Computed values

At the r²SCAN level, the (010) surface of triclinic Sc$_{3}$Ni$_{2}$ [P$\bar{1}$, #2] (no spin) shows a work function φ of 3.3 eV. According to r2SCAN+rVV10, the (10$\bar{1}$2) surface of hexagonal Zr$_{2}$Fe$_{3}$Al [P6$_{3}$/mmc, #194] has a work function φ of 3.7 eV. According to r²SCAN, the (110) surface of LaPd3O4 [Pm-3n] has a work function φ of 3.6 eV. According to r²SCAN, the (001) surface of ScTi2N2 [Immm] has a work function φ of 2.5 eV.